Calculated properties

amorphous InGaZnO4, O atom (neighbours Zn at 2.02 Å (which has 4 O), In at 2.11 Å (5 O), In at 2.12 Å (5 O), In at 2.27 Å (5 O); 2.54 Å from the defect) at an O vacancy (charge +2; the missing O was bonded to 3 In; nearest metals In at 2.1 Å, In at 2.2 Å, In at 2.2 Å, Zn at 3.0 Å and In at 3.2 Å), broadening of 1 eV, energy axis shifted so the ZnO peak matches experiment / r²SCAN with half a core hole (remark: such values missed their lab check; a learned potential made the glass) / onset of the O K-edge absorption (where the cross-section reaches 0.25 Mb) 531.16 eV / centroid of the O K-edge absorption (over 528 to 548 eV) 538.40 eV / peak energy of the O K-edge absorption (1st of 3 peaks) 533.5 eV / peak energy of the O K-edge absorption (2nd of 3 peaks) 536.8 eV / peak energy of the O K-edge absorption (3rd of 3 peaks) 542.3 eV